First-principles data

## hexagonal NbC(10-10) surface (P63/mmc, no. 194), slab thickness = 10.7 Å
MACE-MPA-0 (machine-learned potential) results
γ_surf: 2.29 J/m²
experimental value: NbC (Fm-3m): mean surface energy 2.35 J/m²

## orthorhombic TaV2W3(010) surface (Cmmm, no. 65), slab thickness = 6.7 Å
LDA results
γ_surf: 3.26 J/m²

## FeSb (P63/mmc), (10-10) surface, 3.4 Å film
PBE results
remark: doubtful: it includes the strain energy of another functional's geometry
γ_surf: 0.94 J/m²

## rhombohedral PbSiGe2(11-20) surface (R3m, no. 160), slab thickness = 8.3 Å
MS2 results
remark: doubtful: it includes the strain energy of another functional's geometry
γ_surf: 0.77 J/m²